First-principles data

Crystal; System; Method; Remark; Result
atomic H adsorbed on Al/Ni-terminated NiAl(110) precovered with 0.6 Ni(Cp) per nm²; 1.64 nm² cell; r²SCAN+rVV10//rev-vdW-DF2; the same calculation in rev-vdW-DF2 missed its lab check on clean surfaces; formation energy (against H2(g)) -0.49 eV
H adatom on Ir(111) already carrying 3.9 CH₃C species/nm²; simulation cell of 1.03 nm² in the surface plane; r²SCAN+rVV10//rev-vdW-DF2; the same calculation in rev-vdW-DF2 missed its lab check on clean surfaces; "formation energy (against H2(g)) -0.57 eV; change in adsorption energy from the clean surface (positive if weaker) 0.05 eV"
SiH₃SiH₂ adsorbed on Mo(110) already carrying 5.3 Cl adatoms per square nanometre; simulation cell of 1.12 nm² in the surface plane; optB88-vdW//rev-vdW-DF2; "the same calculation in rev-vdW-DF2 missed its lab check on clean surfaces; the layer rearranges into a higher form than its reference, and a lower one may exist; an adsorbate has partly split; an adsorbed state may be short-lived"; "formation energy (against SiH4(g) and H2(g)) -1.55 eV; change in adsorption energy from the clean surface (positive if weaker) 0.54 eV"
adsorbed H atom on N-precovered Ru(0001), N precoverage 3.9 × 10¹⁴ cm⁻²; simulation cell of 1.02 nm² in the surface plane; rev-vdW-DF2; "this method missed its lab check on clean surfaces; the search may have missed a lower arrangement of the layer"; "formation energy (against H2(g)) -0.47 eV; change in adsorption energy from the clean surface (positive if weaker) 0.15 eV"
SiH₃SiH on the Mo/Si-terminated (110) surface of tetragonal MoSi₂; -; r²SCAN+rVV10//rev-vdW-DF2; the same calculation in rev-vdW-DF2 missed its lab check; formation energy (against SiH4(g) and H2(g)) -1.95 eV
H2O impurity (one molecule, intact or as two OH) in amorphous 1:1:4 In-Ga-Zn oxide; at a site beside a void where it rests at charge 0 as two hydroxyls, with O bonded to Zn at 2.11 Å, In at 2.26 Å, and O bonded to Zn at 1.97 Å, Zn at 2.08 Å, Zn at 2.18 Å, Fermi level at the conduction band minimum, against water vapour; DFT (r2SCAN); "a learned potential made the glass; not checked against measurements, and a related check on crystals missed; without dispersion; one site in one model; includes a lasting rearrangement of the glass"; formation energy (charge 0) -1.14 eV
(CH₃)₃CNH on the N/Ti-terminated (100) surface of TiN; -; RPBE//rev-vdW-DF2; the same calculation in rev-vdW-DF2 missed its lab check; formation energy (against CH4(g), NH3(g) and H2(g)) 3.57 eV
oxygen vacancy (V_O) in the vicinity of the HfO₂/GaN(0001) interface; a-HfO₂/GaN(0001) Ga-face, interface 1, 2.5 Å into the a-HfO₂, site bonded to 3 Hf, E_F = E_VBM(GaN), O₂ molecule reference; DFT (r2SCAN); "one site in one model; the defect moves or rebonds away from this site; not checked against measurements"; formation energy (charge 0) 4.83 eV
chlorine substituting for oxygen in amorphous indium gallium zinc oxide (In:Ga:Zn = 1:2:1); O site with Ga, Zn and In neighbors at 1.85, 1.94 and 2.27 Å in the pristine host, Fermi level at the CBM, relative to ½Cl₂ and ½O₂; HSE06 (relaxed in HSE06); "a learned potential made the glass; not checked against measurements; one site in one model"; "formation energy (charge +1) 1.27 eV; formation energy (charge -1) 2.58 eV"
substitutional nitrogen impurity (N_O) in amorphous InGaZnO₄; O site with Ga, Zn and In neighbors at 1.89, 1.95 and 2.12 Å in the pristine host, Fermi level at the CBM, relative to ½N₂ and ½O₂; HISS; "a learned potential made the glass; not checked against measurements, and a related check on crystals missed; one site in one model; includes a lasting rearrangement of the glass"; formation energy (charge +1) 6.33 eV
an N vacancy near the interface of Si3N4 on the polar faces of GaN; 4.0 Å into the amorphous Si3N4 from interface 2, the N face, (000-1), of GaN against Si3N4, at a site bonded to 3 Si, Fermi level at the VBM of GaN, against N2 molecules; hybrid DFT (HSE06); "one site in one model; not checked against measurements"; "formation energy (charge +2) -2.03 eV; formation energy (charge +1) -0.82 eV; formation energy (charge 0) 2.86 eV"
MoHCp adsorbed on Si-terminated Mo3Si(110); -; optB88-vdW//rev-vdW-DF2; the same calculation in rev-vdW-DF2 missed its lab check; formation energy (against Mo(s), CH4(g) and H2(g)) 4.05 eV
Si-terminated TiSi(210) (lattice constants b < c < a) with adsorbed SiH₂I; -; optB88-vdW//rev-vdW-DF2; "the same calculation in rev-vdW-DF2 missed its lab check; some starts fell apart, so it may be short-lived"; formation energy (against SiH4(g), HI(g) and H2(g)) -2.11 eV
cyclo[CH(Si)CHCHCHCH] adsorbed on Si-terminated NiSi2(111); -; r²SCAN+rVV10//rev-vdW-DF2; the same calculation in rev-vdW-DF2 missed its lab check; formation energy (against SiH4(g), CH4(g) and H2(g)) 5.93 eV
Si vacancy near the interface of SiO2 on 4H-SiC(11-20); 0.7 Å into the 4H-SiC from interface 2, at a site bonded to 3 C + 1 O, Fermi level at the VBM of 4H-SiC, against Si; HISS; "one site in one model; the defect moves or rebonds away from this site; includes a wider rearrangement of the stack; not converged with the cell's size; not checked against measurements"; formation energy (charge +2) 0.16 eV
F dopant at the O site of amorphous Ga-Zn-O with cation ratio Ga:Zn = 1:1; E_F at CBM, vs. ½F₂ and ½O₂, original O-site coordination: 1 Ga (1.79 Å) + 2 Zn (1.90, 1.95 Å); hybrid DFT (HSE06); "a learned potential made the glass; not checked against measurements; one site in one model; includes a lasting rearrangement of the glass"; formation energy (charge -1) 0.40 eV
H_i in a-In-Ga-Zn-O (In:Ga:Zn = 3:1:1); averaged over 4 sites with the hydroxyl O coordinated by 2 In and 1 Zn, E_F at the CBM, referenced to ½H₂; hybrid DFT (HSE06); "a learned potential made the glass; not checked against measurements"; formation energy (charge +1) -1.02 eV
SiHI adsorbed on Si/Ti-terminated C54-TiSi2(131) (axes a < b < c); -; rev-vdW-DF2; this method missed its lab check; formation energy (against SiH4(g), HI(g) and H2(g)) -2.60 eV
SiHCl₂/NiSi(111) adsorption system (Ni/Si-terminated, precovered with 2.6 Si atoms nm⁻²); simulation cell of 1.16 nm² in the surface plane; r²SCAN+rVV10//rev-vdW-DF2; the same calculation in rev-vdW-DF2 missed its lab check on clean surfaces; "formation energy (against HCl(g), SiH4(g) and H2(g)) -2.46 eV; change in adsorption energy from the clean surface (positive if weaker) 0.35 eV"
STHs (O-O peroxide defect, q = +2) in a-In-Zn-O (In/Zn = 2/1); on atoms within a few Å of an O site at the top of the valence band, originally bonded to Zn at 1.91 Å, Zn at 2.13 Å, In at 2.14 Å, In at 2.18 Å, Fermi level at the conduction band minimum, against the perfect film; HSE06 (relaxed in HSE06); "a learned potential made the glass; not checked against measurements, and a related check on crystals missed; one site in one model; includes a lasting rearrangement of the glass"; formation energy (charge +2) 1.99 eV
one added water molecule (whole or as two hydroxyls) in amorphous In-Ga-Zn oxide (In:Ga:Zn = 1:4:1); at a site beside a void where it rests at charge 0 as two hydroxyls, with O bonded to Ga at 2.01 Å, In at 2.11 Å, and O bonded to Ga at 1.93 Å, In at 2.33 Å, Fermi level at the conduction band minimum, against water vapour; DFT (r2SCAN); "a learned potential made the glass; not checked against measurements, and a related check on crystals missed; without dispersion; one site in one model"; formation energy (charge 0) -0.73 eV
SiFI adsorbed on Si-terminated MnP-type RhSi(011) (axes b < a < c); -; rev-vdW-DF2; this method missed its lab check; formation energy (against HF(g), SiH4(g), HI(g) and H2(g)) -3.35 eV
interstitial H near the interface of Hf0.5Zr0.5O2/SiO2 on Si(001); 1.6 Å into the amorphous SiO2 from interface 1, the upper (001) face of Si against SiO2, bonded to 1 Si at charge +1, bonded to 1 Si at charge -1, Fermi level at the VBM of Si, against H2 molecules; hybrid DFT (HSE06); "one site in one model; probably a metastable form; not converged with the cell's size; not checked against measurements"; formation energy (charge +1) 0.86 eV
Mo((CH3)3CNH2)((CH3)3CN)(NH2) adsorbed on Mo/N-terminated β-Mo2N(001); -; rev-vdW-DF2; this method missed its lab check; formation energy (against Mo(s), CH4(g), NH3(g) and H2(g)) 2.40 eV
Al(CH₃)F on the Al/Co-terminated (110) surface of CoAl; -; RPBE//rev-vdW-DF2; the same calculation in rev-vdW-DF2 missed its lab check; formation energy (against Al(s), CH4(g), HF(g) and H2(g)) -1.71 eV
RhCp adsorbed on Rh(111); -; r²SCAN+rVV10//rev-vdW-DF2; "the same calculation in rev-vdW-DF2 missed its lab check; the slab's lower magnetic state isn't used"; formation energy (against Rh(s), CH4(g) and H2(g)) 5.62 eV
Al-terminated Al₃Ta(110) surface with adsorbed Al(N(CH₃)₂)F; -; optB88-vdW//rev-vdW-DF2; the same calculation in rev-vdW-DF2 missed its lab check; formation energy (against Al(s), CH4(g), NH3(g), HF(g) and H2(g)) -1.49 eV
N on O's site in amorphous In-Ga-Zn oxide (In:Ga:Zn = 5:1:3); mean over sites, Fermi level at the conduction band minimum, against ½N2 and ½O2; DFT (r2SCAN); "a learned potential made the glass; not checked against measurements, and a related check on crystals missed; a single hole may be bound too weakly"; formation energy (charge 0) 4.61 eV
CCHCHCHC on the Al/Ir-terminated (110) surface of IrAl; -; RPBE//rev-vdW-DF2; the same calculation in rev-vdW-DF2 missed its lab check; formation energy (against CH4(g) and H2(g)) 7.06 eV
N on O's site in amorphous In-Zn oxide (In:Zn = 1:3); mean over sites, Fermi level at the conduction band minimum, against ½N2 and ½O2; HISS; "a learned potential made the glass; not checked against measurements, and a related check on crystals missed"; "formation energy (charge +1) 5.89 eV; formation energy (charge -1) 3.80 eV"
interstitial O near the interface of amorphous SiO2 on amorphous InGaZnO4 (model 2); 1.1 Å into the amorphous InGaZnO4 from interface 2, bonded to 2 In + 1 Zn at charge +2, bonded to 2 In + 1 Zn at charge -2, Fermi level at the VBM of amorphous InGaZnO4, against O2 molecules; HISS; "one site in one model; the defect moves or rebonds away from this site; not checked against measurements"; "formation energy (charge +2) -2.05 eV; formation energy (charge +1) -1.15 eV; formation energy (charge 0) 0.52 eV"
interface-adjacent O vacancy in the Al₂O₃/4H-SiC(0001) heterostructure; 4.8 Å into the amorphous Al2O3 from interface 1, the Si face, (0001), of 4H-SiC against Al2O3, at a site bonded to 4 Al, Fermi level at the VBM of 4H-SiC, against O2 molecules; hybrid DFT (HSE06); "one site in one model; a lower structure may be missing; not checked against measurements"; formation energy (charge +2) 3.36 eV